Computed values

crystal & space group & system & functional & remark & result \\
\hline
Pb2Si4C3Ge3 & Cm & - & DFT-PBEsol & - & atomic volume 16.6 Å³ per atom \\
MoN4TaW2 & #156 & (11-20) facet, thickness t = 7.2 Å & PET-MAD-S 1.6 (machine-learned potential) & - & specific surface energy 2.52 J/m2 \\
2H-WSSe & P63mc & sheet, 3 layers & HSE06@PBE & doubtful & ionization energy 3.86 eV \\
BiSb3Te6 & - & sheet & DFT-PBEsol & - & electron affinity 3.99 eV \\